Computed values

| Compound | Symmetry | Functional | Transverse sound velocity v_t of the polycrystalline aggregate [km/s] | Debye temperature (elastic) [K] |
|---|---|---|---|---|
| NbRu₅ | Cmmm | HSE06 | 3.571 | 492.1 |